Simulation summary

Compound & Symmetry & System & Functional & Remark & Lower limit of the stable charge states [e] \\
\hline
cubic ordered In0.75Al0.25As & P-43m & Sn replacing As (Sn_As), ordered phase of the alloy & HSE & not checked against measurements & -1 \\
cubic yttria & - & Al interstitial defect (Al_i) & DD-RSH-CAM & a lower state may be missing; the carriers may be the host's own; a charge may not be stable; this method missed its lab check & -1 \\